DFT results

monoclinic CaPbMgWO6 [Pc, #7]; HSE06 hybrid DFT; theoretical E_g (direct): 3.76 eV
tetragonal CdGaAlSnAs4 [I-4, #82]; HSE06 hybrid DFT; theoretical E_g (direct): 0.76 eV; theoretical band gap with SOC: 0.65 eV; density: 5.12 g cm⁻³; energy relative to competing phases: 19 meV/atom